Computed values

compound; space group; system; method; calculated band-gap energy [eV]; experimental value
Hg3Zn2Te5 (mercury zinc telluride); I-4m2; +2.4% uniaxial strain along [001], other dimensions held; LDA; 0.0; -
Al4S4TeSe; Cm; -4.5% biaxial strain in the (100) plane; HSEsol; 1.0; -
Cu2O; Fd-3m; -; HSE06; 2.6; Cu2O (cuprite, Pn-3m): band gap = 2.06 eV
Br1 Cd2 Cl1 F4 Rb2; I4mm; -; vdW-DF3-opt2; 2.8; -